Simulation summary

HSE06 predicts that a Ge dangling bond bonded to two Si atoms and one Ge atom near the interface between SiO₂ and fully relaxed Si₀.₇₅Ge₀.₂₅(001) (0.9 Å into the Si0.75Ge0.25 from interface 1, total charge +1, reaction: Ge-H + H on an anion → bare Ge + H2) (remark: one path at one site in one model; the reactants have a lower arrangement; this method missed its lab check) has an initial state (IS) energy with the zero set at the noninteracting neutral dangling bond, gas-phase H₂ and Si₀.₇₅Ge₀.₂₅ valence-band-edge hole of 0.30 eV.